DFT results

NiCu [P63/mmc, #194], (10-10)-oriented surface, slab thickness = 4.3 Å by DFT-PBEsol => workfunction 5.07 eV